Computed values

Crystal  System  Method  Remark  Zn 2p XPS binding energy shift vs. the mean over Zn atoms in the defect-free film [eV]
InGaZnO₄ with an amorphous structure  Zn atom (neighbours O at 1.88, 1.99 and 2.05 Å; H at 1.66 Å; nearest metal In at 3.01 Å; 1.66 Å from the defect) at an O vacancy holding one H (charge +1; as H on metal; the missing O was bonded to 3 In and 1 Zn; nearest metals Zn at 1.8 Å, In at 2.1 Å, In at 2.4 Å, In at 2.5 Å and Ga at 3.6 Å)  r2SCAN ΔSCF  not checked against measurements; a learned potential made the glass; without the cell's charged background, about 0.2 eV higher per unit of positive charge  0.37